{"formula": "wurtzite AlN", "sg": "P63mc", "case": "Zr on Al's site next to a vacancy of Al, charge -1, spin 1/2, about C1 symmetry, nucleus: N with 4 Al at 1.89 to 1.90 Å, 2.89 Å from the atom with the most spin, the lower in isotropic coupling's size of 2 such", "xc": "HSE", "isotropic ¹⁴N hyperfine coupling a [MHz]": 4.14, "axial ¹⁴N hyperfine coupling b (A∥ = a + 2b) [MHz]": 1.97, "quadrupole coupling eQVzz/h of ¹⁴N [MHz]": -0.04, "net spin on the atom (in its Voronoi cell) [electrons]": 0.033, "net s spin on the atom (in its PAW sphere) [electrons]": 0.002, "net p spin on the atom (in its PAW sphere) [electrons]": 0.024}